Task: estimate the r2SCAN meta-GGA result for MgZr3Rh2 (P4mm).
Answer: σ_abs/V for a small spherical nanoparticle in water at λ = 400–700 nm 13 μm²/μm³ and σ_abs/V for a small spherical nanoparticle in water at λ = 700–1350 nm 5.3 μm²/μm³

Task: estimate the r2SCAN meta-GGA result for dinickel silicide (#129).
Answer: σ_abs/V for a small spherical nanoparticle in water at λ = 400–700 nm 17 μm²/μm³ and σ_abs/V for a small spherical nanoparticle in water at λ = 700–1350 nm 4.6 μm²/μm³

Task: estimate the r2SCAN meta-GGA result for Ta7Mo (Pmmm).
Answer: σ_abs/V for a small spherical nanoparticle in water at λ = 400–700 nm 16 μm²/μm³ and σ_abs/V for a small spherical nanoparticle in water at λ = 700–1350 nm 4.7 μm²/μm³

Q: What does r2SCAN meta-GGA give for Sr2Zn3Al5 (Ibam)?
A: The σ_abs/V for a small spherical nanoparticle in water at λ = 400–700 nm is 13 μm²/μm³ and the σ_abs/V for a small spherical nanoparticle in water at λ = 700–1350 nm is 6.7 μm²/μm³.